Calculated properties

Co2Ag3Cu (P2/m), P = 3 GPa | PBEsol | first-shell Co bond distance (max.): 2.798 Å | volumetric change: -2.028 %